Formula & Symmetry & System & Method & Remark & Result \\
\hline
trigonal Al$_3$Ga$_5$S$_3$Se$_5$ & P3m1 & 4.5 GPa & r²SCAN+D3(BJ) & - & harmonic mean of the directional hole effective masses 0.433 m0 \\
orthorhombic F$_2$Hg & Pnma & - & LDA & doubtful & harmonic mean of the directional hole effective masses 4.410 m0 \\
HgSiCl6 & R-3 & - & LDA & - & harmonic mean of the directional hole effective masses 1.559 m0 \\
trigonal Cl$_6$CrInSn & P3 & - & r²SCAN+rVV10 & - & harmonic mean of the directional hole effective masses 1.983 m0; G$_{VRH}$ 7.31 GPa; modulus of elasticity (Hill average) 19.76 GPa; elastic constant C$_{11}$ 51.93 GPa; elastic constant C$_{12}$ 22.19 GPa; elastic constant C$_{13}$ 8.55 GPa \\
rhombohedral BaBiBrCa & R-3m & - & WC & - & harmonic mean of the directional hole effective masses 1.331 m0 \\
SrZrTi2O7 & C2 & - & optB88-vdW & doubtful & harmonic mean of the directional hole effective masses 3.106 m0 \\
cubic NO$_2$ & - & - & rev-vdW-DF2 & - & harmonic mean of the directional hole effective masses 2.087 m0; median photon energy hν for optical transitions 5.112 eV \\
p-chloranil (C$_6$Cl$_4$O$_2$) & - & biaxially strained by -1.5% in the (001) plane & GAM & doubtful & harmonic mean of the directional hole effective masses 2.935 m0 \\
cubic ordered Sr$_{0.25}$Ca$_{0.75}$Po & Pm-3m & biaxially strained by +1.5% in the (110) plane & mTASK & - & harmonic mean of the directional hole effective masses 0.354 m0 \\
triclinic C$_{26}$H$_{12}$F$_6$P$_2$S$_4$ & P-1 & - & rev-vdW-DF2 & - & harmonic mean of the directional hole effective masses 3.104 m0 \\
rhombohedral BiF$_6$K & R-3 & - & BLYP+U & doubtful & harmonic mean of the directional hole effective masses 8.742 m0 \\
orthorhombic ordered Cd$_{0.75}$Hg$_{0.25}$S & Amm2 & biaxially strained by +1.5% in the (010) plane & LDA & - & harmonic mean of the directional hole effective masses 0.306 m0; ΔE vs. the undeformed cell 2.776 meV atom⁻¹; half-trace of the in-plane stress tensor (compression negative) 1.190 GPa \\